DFT results

crystal	case	theory	remark	doping-induced shift of the fourth-lowest level in the CB-edge splitting [eV]	spectral weight of the fourth-lowest split conduction-band-edge level [%]
2H-WS2:Cl (P63/mmc, 6.25% S-site substitution, [Cl] = 2.3×10²¹ cm⁻³)	bulk layered crystal, periodic neutral dopants, undoped r2SCAN+rVV10 lattice, site symmetry 3m, no SOC	TASK on r2SCAN+rVV10 geometries	not checked against measurements; another form is close in energy, and other methods may prefer it; its carriers are neither clearly free nor bound; the conduction band edge is ill-defined	0.095	9